Au3Ag2 [C2/m], (001) in-plane biaxial strain of +1.2% / r²SCAN (remark: without LO-TO splitting) / highest zone-center phonon frequency: 144 cm-1